DFT results

Compound, Space group, System, Theory, Remark, E_form [eV per atom], experiment
BaCu2In, R-3m, -, r2SCAN meta-GGA, -, -0.2, -
triclinic cupric tungstate, No. 2, -, r2SCAN meta-GGA, not the ground state, -1.8, formation enthalpy = -1105 kJ/mol (298 K)
NbGe2, P6422, -, r2SCAN+SOC, doubtful: it includes the strain energy of another functional's geometry, -0.3, "formation enthalpy = -0.301 eV/atom (hexagonal, 298 K, derived from disproportionation temperature and thermodynamic data)"
rhombohedral CoNi3, No. 166, -, DFT (PBEsol), -, 0.0, -
monoclinic Ni2GaP, No. 14, -, BEEF-vdW, doubtful: it includes the strain energy of another functional's geometry, -0.4, -
hexagonal TiVInC, No. 186, -, OFR2, doubtful: it includes the strain energy of another functional's geometry, -0.6, -
monoclinic BaMoW2Se3, No. 11, -, vdW-DF-cx, doubtful: it includes the strain energy of another functional's geometry, -0.7, -
YZr4Ru5, P4/mmm, -, HSE06 hybrid DFT, doubtful: it includes the strain energy of another functional's geometry, -0.8, -
HfZrS3Se, C2/m, "sheet, 1 layer", MACE-MPA-0+D3(BJ) (machine-learned potential), -, -1.5, -
triclinic ordered CoSbTe0.25S0.75, No. 1, -, MACE-MPA-0 (machine-learned potential), -, -0.3, -
monoclinic CuGe2P3, No. 9, -, PET-OMAD-S (machine-learned potential), -, -0.1, -
monoclinic TiMo2S5Se, No. 8, "free-standing 2D crystal, number of layers: 1", rVV10, -, -0.9, -
MgRhSb, F-43m, -, HSE06 hybrid DFT, doubtful: it includes the strain energy of another functional's geometry, -0.7, -
monoclinic ordered Hf0.375Ti0.625Si, No. 6, -, r2SCAN meta-GGA, -, -0.8, -
Ti6C2O, P42/mnm, -, r2SCAN meta-GGA, -, -1.2, -
Fr2Na3Br5, C2/m, -, HSE06 hybrid DFT, -, -1.8, -
cubic MgPdNiIn, No. 216, -, HSE06 hybrid DFT, doubtful: it includes the strain energy of another functional's geometry, -0.5, -
cubic MgScNiCu, No. 216, -, r2SCAN meta-GGA, -, -0.2, -
tetragonal TiAu3Zn2, No. 123, -, r2SCAN meta-GGA, -, -0.3, -
rhombohedral Ba2Pt2Al, No. 166, -, r2SCAN+D3(BJ), -, -0.8, -
rhombohedral Zr3TeSe2, No. 155, -, r2SCAN meta-GGA, -, -1.3, -
tetragonal Pt4AuCu, No. 123, -, r2SCAN meta-GGA, -, 0.0, -
triclinic La4Y6Pd3Pt, No. 1, -, PET-OMat-S (machine-learned potential), -, -0.6, -
tetragonal Hf2FePtSb2, No. 122, -, r2SCAN meta-GGA, -, -0.7, -
monoclinic In3Ga4P2As5, No. 8, -, MACE-MPA-0 (machine-learned potential), -, -0.3, -
monoclinic TaTiNi10, No. 12, -, DFT (PBEsol), -, -0.3, -
tetragonal ordered NiZr0.875Ti0.125, No. 139, -, SevenNet-l3i5 (machine-learned potential), -, -0.4, -
orthorhombic LaZr2Sn, No. 63, -, DFT-LDA, doubtful: it includes the strain energy of another functional's geometry, -0.5, -
monoclinic CaMnF6, No. 12, -, r2SCAN meta-GGA, -, -3.3, -
V2Cu5Ni, P-4m2, -, DFT-LDA, doubtful: it includes the strain energy of another functional's geometry, 0.1, -
Zn3CdHg6S4Te6, Pm, -, DFT (PBEsol), -, -0.3, -
Zr5NbC6, C2/m, -, r2SCAN meta-GGA, -, -1.0, -